formula  symmetry  case  method  remark  result
single gas-phase pair of neutral Sc and La atoms  -  different orbitals for different spins, lowest state found  scalar-relativistic r²SCAN  -  expectation value of S² (1.3 Å apart) 6.02; expectation value of S² (1.4 Å apart) 6.01; expectation value of S² (1.5 Å apart) 6.01; expectation value of S² (1.6 Å apart) 6.01; expectation value of S² (1.8 Å apart) 6.02; expectation value of S² (2 Å apart) 0.00
clean C54-TiSi2(001) surface  -  reaction Mo(MeCp)(CO)2(NO) → Mo(MeCp)(CO)2* + NO* (Mo(MeCp)(CO)2(NO) = dicarbonyl(methylcyclopentadienyl)(nitrosyl)molybdenum), 1.57 nm² supercell  optB88-vdW//r²SCAN+rVV10  not checked against measurements; the slab has a lower form  reaction energy (from the separated reactants to the adsorbed products) -4.93 eV
α-cristobalite SiO2(101) terminated by 4.9 non-geminal single silanol groups per nm²  -  reaction O-SiH(NMe2)2* → O-SiH2(NMe2)* + MeN=CH2 (β-hydride elimination; following O-H* + SiH(NMe2)3 → O-SiH(NMe2)2* + HNMe2; the grafted Si is bonded to one O of the surface), 1.63 nm² surface cell  HSE06-D3(BJ)//r²SCAN+rVV10  not checked against measurements; a lower path may exist  activation barrier 3.12 eV; reverse barrier (from the adsorbed products) 1.47 eV
aluminum nitride (AlN)  -  substitutional calcium on the aluminum site (CaAl), μ_tot(q = +1) = 2 μB, μ_tot(q = 0) = 1 μB  DD-r²SCAN + one-dimensional multiphonon theory with HSE06 coupling  from an extrapolated curve; such values missed their lab check badly, and real capture can be far faster  direct multiphonon capture cross-section at 300 K (hole capture at charge 0) 5.1e-15 cm²
cleavage of SiH3SiH2SiH2* into SiH2SiH2* and SiH3* on IrSi(011) terminated by Si (axis convention b < a < c)  -  -  rev-vdW-DF2  not checked against measurements; an adsorbate has partly split; a pose with a barely broken bond is lower  reaction energy (each species adsorbed separately) -1.05 eV
OH-covered wurtzite CoO(0001) (5.7 bridging OH/nm²) as a model for the native oxide on Co  -  full inhibitor layer of pyridine (bound by pyridine → pyridine*), supercell area 1.40 nm², surface density 2.8 molecules per nm²  transition-state theory on r²SCAN+rVV10  this method missed its lab check on layers' densities and losses; this layer may not form  log10 of the rate constant of molecular desorption in s⁻¹ (150 °C) -3.0; log10 of the rate constant of molecular desorption in s⁻¹ (250 °C) 0.8; log10 of the rate constant of molecular desorption in s⁻¹ (350 °C) 3.3; log10 of the rate constant of molecular desorption in s⁻¹ (450 °C) 5.2
a-InGaZnO (In:Ga:Zn = 2:1:1)  -  In atom (with a share of the trapped electrons; neighbours O at 2.10, 2.14 and 2.26 Å; nearest metal Zn at 2.76 Å; 4.51 Å from the defect) at an O vacancy holding one H (charge -1; as H on metal; the missing O was bonded to 2 Ga and 1 Zn; nearest metals Ga at 1.7 Å, Ga at 1.9 Å, Zn at 2.4 Å, Ga at 2.6 Å and Ga at 3.7 Å)  DFT-r2SCAN  not checked against measurements; a learned potential made the glass; the structure isn't a minimum in HSE06; metals trap two of the electrons, and in HSE06 such forms are almost never as stable as charge +1; without the cell's charged background, about 0.2 eV higher per unit of positive charge; with the core hole its sign may differ  initial-state In 1s binding-energy shift (relative to its element's mean in the defect-free film) 0.50 eV; initial-state In 1s binding-energy shift (relative to the same atom without the defect) 0.26 eV
gaseous SiHF3⁻  -  doublet, anion of: trifluorosilane  ωB97X-D3(BJ)  the ion is at best metastable  lowest Hirshfeld spin population on one F atom 0.03; highest Hirshfeld spin population on one F atom 0.10
clean (110) surface of tungsten  -  MoCl5 adsorbed on a full inhibitor layer of ethanethiol (bound by EtSH → C2H5S* + ½ H2; 6.1 per nm²), less one molecule per cell,, 1.48 nm² supercell  transition-state theory on rev-vdW-DF2//r²SCAN+rVV10  not checked against measurements; the inhibitors move aside, over an unknown barrier; with estimated vibrations  Arrhenius activation energy of molecular desorption (400 °C) 3.74 eV; log10 of the rate constant of molecular desorption in s⁻¹ (250 °C) -17.4; log10 of the rate constant of molecular desorption in s⁻¹ (400 °C) -9.3; log10 of the rate constant of molecular desorption in s⁻¹ (550 °C) -4.2
gas-phase dissociative electron attachment e⁻ + GaMe(iBu) → GaMe + iBu⁻  -  -  PBE0-D3(BJ)//ωB97X-D3(BJ)  not checked against measurements  thermochemical threshold energy at 0 K 1.39 eV
interstitial O in amorphous In-Ga-Zn oxide (In:Ga:Zn = 3:1:1)  -  at a site where it rests at charge 0 as a peroxide ion, with O bonded to Zn at 2.00 Å, In at 2.19 Å, In at 2.21 Å, and O bonded to In at 2.33 Å, In at 2.42 Å, Zn at 2.50 Å, In at 2.55 Å  DFT-r2SCAN  a learned potential made the glass; not checked against measurements, and a related check on crystals missed; one site in one model  transition level above valence band (0/-2) 0.59 eV
surface reaction cyclo[CH2CHCHCHCHCHCHCH](ads) → cyclo[CCHCH2CHCHCHCHCH](ads) + H(ads) on Cu(111)  -  -  rev-vdW-DF2  this method missed its lab check  activation barrier from the adsorbed reactant 1.50 eV
amorphous In-Ga-Zn oxide (In:Ga:Zn = 1:2:1)  -  In atom (with a share of the trapped electrons; neighbours O at 2.12, 2.16, 2.18 and 2.46 Å; nearest metal Ga at 2.67 Å; 1.44 Å from the defect) at an O vacancy (charge 0; the missing O was bonded to 1 In, 2 Ga and 1 Zn; nearest metals In at 1.4 Å, Ga at 1.8 Å, Zn at 2.5 Å, Ga at 2.5 Å and Ga at 3.5 Å)  DFT-r2SCAN  not checked against measurements; a learned potential made the glass; with the core hole its sign may differ  initial-state In 1s binding-energy shift (relative to its element's mean in the defect-free film) 0.37 eV; initial-state In 1s binding-energy shift (relative to the same atom without the defect) 0.55 eV
the reaction NH3* → NH2* + H* on Rh(111) precovered with 1.3 acac per nm²  -  1.57 nm² cell, acac: acetylacetonate  r²SCAN+rVV10//rev-vdW-DF2  the same calculation in rev-vdW-DF2 missed its lab check on clean surfaces' barriers; any barrier to entering the layer is left out; the slab's lower magnetic state isn't used  energy of the transition state relative to the gas-phase reactant 0.05 eV
silicon (Si)  -  rhenium in an interstitial position (Re_i), charge -1, spin 1, about Td symmetry, nucleus: Si with 4 Si at 2.31 to 2.35 Å, 4.76 Å from the atom with the most spin, mean of 4 alike  DFT-HSE06  sensitive to the k-mesh; the isotropic part lacks core polarization  isotropic ²⁹Si hyperfine coupling a 7.44 MHz; axial ²⁹Si hyperfine coupling b (A∥ = a + 2b) 0.38 MHz
the aqueous cleavage of the Si-O bond of SiF-O at a corner of the cage Si4O6, whose other corners bear H (a cluster model of SiO2) by acid hydrolysis with H3O⁺  -  3 further explicit waters, etchant at 1 mol/L, associative path  ωB97M-V/C-PCM//B3LYP-D4  this method missed its lab check; probably too high, as the hydronium must stay beside the bond  Gibbs energy of the third intermediate relative to the separated reactants (adduct, 25 °C) 56.8 kJ/mol; Gibbs energy of the fourth transition state relative to the separated reactants (Si-O breaks, 25 °C) 60.3 kJ/mol; Gibbs energy of the product complex relative to the separated reactants (25 °C) -23.8 kJ/mol
tetragonal AlN2Ti  I4_1/amd, tetragonal  bound O–vacancy pair, with the vacancy on the N site,, O next to 3 Al and 3 Ti, including the vacancy's formation, O taken from O2 gas, removed N referred to the pure element  RPBE on rescaled r²SCAN geometries  not checked against measurements  solution energy (without zero-point energy) -1.76 eV; solution energy (with zero-point energy from r2SCAN) -1.73 eV
Ni2SbTe2  P63/mmc  r2SCAN structure  LAK + Boltzmann transport with a constant mean free path  the same calculation in r2SCAN missed its lab check; without dispersion, so weakly bound layers or chains may lie too far apart; a component's sign depends on the scattering that is assumed; so anisotropic that a polycrystal's value can lie far from the mean  ordinary weak-field Hall coefficient at 295 K (negative if electron-like) (field along a) 4.44 ×10⁻¹⁰ m³/C; ordinary weak-field Hall coefficient at 295 K (negative if electron-like) (field along c) 7.35 ×10⁻¹⁰ m³/C; ordinary weak-field Hall coefficient at 295 K (negative if electron-like) (averaged over directions) 5.41 ×10⁻¹⁰ m³/C
the reaction Al(C2H5)3F* → Al(C2H5)3* + F* on Al-terminated Al3Ti(110)  -  -  r²SCAN+rVV10//rev-vdW-DF2  the same calculation in rev-vdW-DF2 missed its lab check; only an estimate, as no saddle converged; a reactant or product has no intact minimum  activation barrier from the adsorbed reactant 0.90 eV
monoclinic hafnium dioxide  -  hydrogen–tin complex (H_i–Sn_Hf), q = 0, S = 1/2, approximately C1 symmetry  DD-PBE0 on HSE06 geometries  this charge is never the stable one  net spin on all the H atoms 0.00 electrons; net spin on all the Hf atoms 0.07 electrons; net spin on all the O atoms 0.52 electrons; net spin on all the Sn atoms 0.41 electrons
pristine ruthenium (0001) substrate  -  C atom (in CH3; bonded to 3 H, and to 3 Ru of the surface) of reacted AlMe2(OiPr) (split into C4H10AlO (on Ru) and CH3 (on Ru)), at a coverage of 0.99/nm²  r²SCAN+rVV10  other products may be lower  shortest bond length C-H 1.11 Å; longest bond length C-H 1.12 Å; shortest bond length C-Ru (to the surface) 2.28 Å; longest bond length C-Ru (to the surface) 2.30 Å; height above the adsorbate-free surface's top heavy atom 1.7 Å
decomposition of surface-bound SiClCH3 to surface-bound CH3 and SiCl on silicon-terminated NbSi2(10-12)  -  -  r²SCAN+rVV10//rev-vdW-DF2  not checked against measurements  reaction energy (each species adsorbed separately) -0.57 eV
gas-phase dissociative ionization e⁻ + Ru(allyl)Br(CO) → Ru(allyl)Br⁺ + CO + 2 e⁻  -  -  r²SCAN-D4//ωB97X-D3(BJ)  not checked against measurements; a ground state's spin is unsure  thermochemical threshold energy at 0 K 10.06 eV
gas-phase reaction GaCl2(NHEt) → GaCl2(NH2) + C2H4  -  -  ωB97M-V//PBE0-D3(BJ)  not checked against measurements  reaction enthalpy at 298 K 66.9 kJ/mol; Gibbs energy of reaction at 298 K and 1 bar 21 kJ/mol; Gibbs energy of reaction at 500 K and 1 bar -13 kJ/mol; Gibbs energy of reaction at 700 K and 1 bar -46 kJ/mol
cerium-doped Hf0.5Zr0.5O2 in the polar Pca2_1 phase, Ce on 6.25% of cation sites  -  no applied stress, random alloy modelled by one Hf15Zr15Ce2O64 SQS, single-domain, axis convention: 1 the longest axis, 3 parallel to P on the fluorite-referenced branch  DFT (LDA)  not checked against measurements  piezoelectric constant e33 -1.71 C/m²; piezoelectric constant e31 -1.17 C/m²; piezoelectric constant e32 -1.54 C/m²; piezoelectric constant e15 -0.12 C/m²; piezoelectric constant e24 0.75 C/m²
trimethyl(pyrrolidino)silane adsorbed on bare θ-TaN(0001), ending in Ta  -  molecular adsorption, coverage 1.12 nm⁻²  r²SCAN+rVV10  the surface is metastable, as it has a lower form; at best metastable, as a reacted form is lower in r2SCAN+rVV10  deformation energy of the surface 0.18 eV; deformation energy of the adsorbate 0.50 eV; interaction energy of the deformed adsorbate and surface -1.94 eV; nonlocal dispersion term of the adsorption energy -0.86 eV
cubic boron arsenide (BAs)  F-43m, cubic  substitutional Te solute on the As site at a coherent (111) twin boundary, rotation-type twin, net charge +1, vs. the equivalent bulk site on whichever side of the polar fault is lower in energy  HSE06 on r²SCAN geometries (VASP)  not checked against measurements; uncertain by about 0.005 eV from the potential step across the fault  site energy (1.1 Å from the fault's middle towards the cation face, in hexagonal stacking) -0.024 eV; site energy (1.7 Å from the fault's middle towards the anion face, in cubic stacking) -0.019 eV
Ru2Al3 grain boundary (Os2Al3 structure type, asymmetric, 68°, planes (1 -3 10)/(1 -1 -6))  -  -  DFT-r2SCAN  a lower structure may exist  excess volume per area 0.32 Å; shortest Al-Al distance 2.38 Å; shortest Al-Ru distance 2.32 Å; shortest Ru-Ru distance 2.58 Å
gaseous PhCHO  -  name: benzaldehyde  PBE0-D3(BJ)//ωB97X-D3(BJ)  this method's mean absolute error is over its lab check's limit  adiabatic electron affinity 0.52 eV
rutile TiO2 with 1 Hf for Ti in 8 formula units  -  (110) film clamped to the lattice of IrO2, space group Imm2, the ideal rutile cell's axes a ≤ b  DFT-PBEsol  not checked against measurements; functionals give different space groups; for one orientation of the dopants  lattice constant a 4.515 Å; lattice constant b 4.515 Å; lattice constant c 3.154 Å; volume per formula unit 32.15 Å³; largest deviation of a cell angle from 90° 0.4 degrees
TaNi2Te3  P21/m  r2SCAN structure, axes b < a < c  LAK + Boltzmann transport with a constant mean free path  not checked against measurements; without dispersion, so weakly bound layers or chains may lie too far apart  transverse orbital magnetoresistance Δρ/ρ (averaged over three axes, with field times mean free path at 100 T nm) 2.7 %; transverse orbital magnetoresistance Δρ/ρ (averaged over three axes, with field times mean free path at 1000 T nm) 71 %; longitudinal orbital magnetoresistance Δρ/ρ (averaged over three axes, with field times mean free path at 100 T nm) 2.3 %; longitudinal orbital magnetoresistance Δρ/ρ (averaged over three axes, with field times mean free path at 1000 T nm) 47 %
Cl⁻ + C2H3⁺ ion-pair channel of gas-phase C2H3Cl under electron impact  -  parent molecule: chloroethylene  CCSD(T)//ωB97X-D3(BJ)  not checked against measurements  thermochemical threshold energy at 0 K 9.09 eV